First-principles data

Within PBEsol with a finer k-mesh on r²SCAN+rVV10 geometries, an MFM capacitor at V = 0 (film: Pca21 ZrO₂ (001), both electrodes: TiN (111) with Ti termination) (8 cation planes thick, rock-salt TiN strained to fit the film, abrupt single-domain model, polarization counted from cubic fluorite, with 1/2 O removed and 1/2 N added for each outermost cation at its top interface, polarized away from the top interface) (remark: not checked against measurements; includes any change in the interface's reconstruction) is found to have an energy change from the stoichiometric interface (relative to O2 and N2 at 0 K, uncorrected) of 1.97 eV per O replaced.

Within LDA on r²SCAN+rVV10 geometries, a shorted metal-ferroelectric-metal structure of Pca2_1 ZrO₂(001) with Mo(110) as top and bottom electrodes (8 cation planes (abrupt, single domain), bcc molybdenum strained to the film, P with respect to cubic fluorite, 1/2 O vacancy and 1/2 N addition per outermost cation at the top interface, P pointing toward the top interface) (remark: not checked against measurements; includes any change in the interface's reconstruction) is found to have an energy change from the stoichiometric interface (relative to O2 and N2 at 0 K, uncorrected) of 1.86 eV per O replaced.

Within PBEsol with a finer k-mesh on r²SCAN+rVV10 geometries, an MFM capacitor at V = 0 (film: Pca21 Hf₀.₅Zr₀.₅O₂ (001), both electrodes: TaN (111) with Ta termination) (8 cation planes thick, ordered alloy, rock-salt TaN strained to fit the film, abrupt single-domain model, polarization counted from cubic fluorite, with 1/2 O removed and 1/2 F added for each outermost cation at its top interface, polarized toward the top interface) (remark: not checked against measurements; an electrode reconstructed; an electrode reconstructed in the reference capacitor; includes any change in the interface's reconstruction) is found to have an energy change from the stoichiometric interface (relative to O2 and F2 at 0 K, uncorrected) of 0.32 eV per O replaced.

Within PBEsol on r²SCAN+rVV10 geometries, a shorted capacitor of polar (Pca21) HfO2 (001) between W(110) electrodes (8 cation planes thick, bcc W strained to fit the film, abrupt single-domain model, polarization counted from cubic fluorite, with 1/2 O removed and 1/2 N added for each outermost cation at its top interface, polarized away from the top interface) (remark: not checked against measurements; includes any change in the interface's reconstruction) is found to have an energy change from the stoichiometric interface (relative to O2 and N2 at 0 K, uncorrected) of 1.84 eV per O replaced.